Simulation summary

compound, space group, theory, (ρλ)_avg over directions [10⁻¹⁶ Ω m²], in-plane ρλ product [10⁻¹⁶ Ω m²], out-of-plane (c-axis) ρλ product [10⁻¹⁶ Ω m²], polycrystalline Poisson's ratio ν (Hill average), longitudinal sound speed in the polycrystalline material [km s⁻¹], polycrystalline shear wave velocity [km s⁻¹]
HfMgAl2, P4/mmm, DFT-PBEsol, 15.37, 15.69, 14.77, 0.197, 5.596, 3.437